the gas-phase dissociative electron attachment e⁻ + InH2(SMe) → InH2⁻ + SMe; PBE0-D3(BJ)//ωB97X-D3(BJ) (remark: not checked against measurements); thermochemical threshold at 0 K 1.72 eV
NH₂ adlayer on the Al-terminated Al₃Ti(110) surface, simulation cell of 1.4 nm² in the surface plane; rev-vdW-DF2 (remark: not checked against measurements; the surface itself rearranges); mean energy of formation per adsorbate from NH₃(g) and H₂(g) at 8.6 per nm² -0.79 eV; mean energy of formation per adsorbate from NH₃(g) and H₂(g) at 10.0 per nm² -0.76 eV; mean energy of formation per adsorbate from NH₃(g) and H₂(g) at 11.4 per nm² -0.73 eV